Computed values

With r2SCAN, we obtain for Na₂InGaSe₄ in I4̄, #82 a hole mass (harmonic mean over directions) of 0.555 m_e, a shear modulus (Hill average) of 8.84 GPa, a Young's modulus (Hill average) of 24.06 GPa, an elastic constant C11 of 57.79 GPa and an elastic constant C12 of 24.71 GPa.
With r2SCAN, we obtain for Pt2Al3 in P-3m1 (+2.4% uniaxial strain along [0001], other dimensions held) a density of states within about 0.2 eV of the Fermi level of 0.163 states/eV per atom, an energy relative to the unstrained cell of 8.678 meV/atom and a uniaxial stress, positive in tension of 7.020 GPa.
With r2SCAN, we obtain for Sr₃CdV₄O₁₂ in P4/mmm, #123 a magnetic moment of 0.00 μB per atom.
Calculations on YRu₃AlSn in P6₃/mmc, #194 (+3.6% (0001) biaxial strain, out-of-plane dimension fixed) with r2SCAN+D3(BJ)-ATM yield a density of states within about 0.4 eV of the Fermi level of 1.084 states/eV per atom, an energy relative to the unstrained cell of 46.32 meV/atom and a mean in-plane stress, positive in tension of 10.48 GPa.
With PET-OMat-S (machine-learned potential), we obtain for MnCr₆Al₆ in Immm, #71 a shear modulus (Hill average) of 60.76 GPa, a Young's modulus (Hill average) of 158.1 GPa, a Poisson's ratio (Hill average) of 0.301, a longitudinal speed of sound in a polycrystal of 6.671 km/s, a transverse speed of sound in a polycrystal of 3.561 km/s and an elastic Debye temperature of 490.2 K.
Calculations on Zr2Pt2GaAl in P-6m2 with PET-OMat-S (machine-learned potential) yield a shear modulus (Hill average) of 50.34 GPa, a Young's modulus (Hill average) of 135.3 GPa, an elastic constant C11 of 267.7 GPa, an elastic constant C12 of 124.3 GPa, an elastic constant C13 of 102.9 GPa and an elastic constant C33 of 158.6 GPa.
With AM05, we obtain for TiNb₂PtCu₆ in P4mm, #99 a density of states within about 0.2 eV of the Fermi level of 0.785 states/eV per atom.
With PBEsol+DMFT, we obtain for cubic LaTiO₃ in Pm3̄m, #221 (16 GPa) a largest lasting moment of a d shell in the paramagnet of 0.175 μB, a largest instantaneous moment of a d shell of 1.316 μB and a mass enhancement of the quasiparticles of 1.263.
With HSE06, we obtain for Y2TiN3 in Cmmm a formation energy of -1.62 eV per atom.
With PET-OMAD-S (machine-learned potential), we obtain for CdMgZn₃O₅ in P1, #1 (ε_[010] = -1.2%, uniaxial) an energy relative to the unstrained cell of 0.531 meV/atom and a uniaxial stress, positive in tension of -1.093 GPa.
Calculations on TiCo₂CuAlGa in Pmm2, #25 (Pmm2 configuration, 0% heteroatomic pairs) with r2SCAN yield a reflectance at 589 nm of 50.82 %, a refractive index at 589 nm of 4.086, an extinction coefficient at 589 nm of 2.713, a refractive index at 193 nm of 1.590 and an extinction coefficient at 193 nm of 2.353.
With EAM (force field), we obtain for FeCo₄Cu₃ in Pmmm, #47 a bulk modulus of 143 GPa.
Calculations on MgZn5S6 in C222 with GW (G₀W₀@PBEsol) yield an onset of strong absorption (10 per μm) of 4.717 eV, a reflectance at 589 nm of 15.82 %, a refractive index at 589 nm of 2.321, an extinction coefficient at 589 nm of 0.000, a refractive index at 193 nm of 3.341 and an extinction coefficient at 193 nm of 0.947.
With MACE-MPA-0 (machine-learned potential), we obtain for LiIr₂AuO₆ in R3, #146 a lowest optical phonon at the zone centre (negative if imaginary) of 66.22 cm⁻¹.
With PBEsol, we obtain for Co₄AgRu₅ in P4/mmm, #123 (ε_[100] = +2%, uniaxial) a volume of 12.5 Å³ per atom.
With PBEsol, we obtain for ZnSiPAs in Cc, #9 (remark: doubtful) a mean electronic relative permittivity of 11.85 and a long-wavelength refractive index (mean over directions) of 3.442.